DFT results

HSE gives a vacancy–Ge defect pair (V_{N}–Ge_{Al}) in wurtzite aluminum nitride (charge +1, spin 1/2, about Cs symmetry, nucleus: Al with 3 N at 1.86 to 1.89 Å, 3.11 Å from the atom with the most spin, mean of 2 alike) (remark: the isotropic part lacks core polarization) a principal ²⁷Al hyperfine value (smallest in size) of 98.7 MHz, a principal ²⁷Al hyperfine value (middle in size) of 101 MHz and a principal ²⁷Al hyperfine value (largest in size) of 130 MHz.
HSE gives a N–Al defect pair (N_{O}–Al_{Zr}) in HZO (Pc) (polar orthorhombic phase, Hf and Zr in alternate (001) planes, charge +3, spin 1/2, on the O site with 1 Hf and 2 Zr at a mean 2.11 Å, about C1 symmetry, nucleus: Al with 4 O at 1.79 to 1.90 Å, 1 N at 1.94 Å, 1 Hf at 2.92 Å and 1 Zr at 2.92 Å, part of the defect, 1.94 Å from the atom with the most spin) (remark: the isotropic part lacks core polarization) a principal ²⁷Al hyperfine value (smallest in size) of 25.9 MHz, a principal ²⁷Al hyperfine value (middle in size) of 26.5 MHz and a principal ²⁷Al hyperfine value (largest in size) of 41.9 MHz.